1. CaTlO6Br in P312: DFT-PBEsol (remark: doubtful) mean electronic dielectric constant ε∞ 4.497, long-wavelength refractive index n∞ averaged over polarisation directions 2.121
2. SnBaTe2 in R-3m: DFT-PBEsol (remark: doubtful) mean electronic dielectric constant ε∞ 11.68, long-wavelength refractive index n∞ averaged over polarisation directions 3.417
3. Mg3Rb2GeP4 in C222: EV93 mean electronic dielectric constant ε∞ 5.757, long-wavelength refractive index n∞ averaged over polarisation directions 2.399
4. cubic cesium silver bismuth chloride: DFT-PBEsol mean electronic dielectric constant ε∞ 4.471, long-wavelength refractive index n∞ averaged over polarisation directions 2.114, refractive index difference ne − no 0.000
5. Pb2HgI4 in C2/m: DFT-PBEsol mean electronic dielectric constant ε∞ 5.358, long-wavelength refractive index n∞ averaged over polarisation directions 2.315
6. cubic zinc telluride, sheared by +3% between the [001] and [110] axes: DFT-PBEsol (remark: doubtful) mean electronic dielectric constant ε∞ 9.121, long-wavelength refractive index n∞ averaged over polarisation directions 3.020; vs experiment: unstrained ZnTe (F-43m): refractive index 3.1 (single crystal, at 590 nm); unstrained ZnTe (zincblende, F-43m): electronic permittivity 7.3
7. RhAuS2 in R-3m: DFT (r2SCAN) mean electronic dielectric constant ε∞ 12.38, long-wavelength refractive index n∞ averaged over polarisation directions 3.519
8. K2BrCl in P-6m2: r²SCAN+D4 mean electronic dielectric constant ε∞ 2.044, long-wavelength refractive index n∞ averaged over polarisation directions 1.430, refractive index difference ne − no 0.032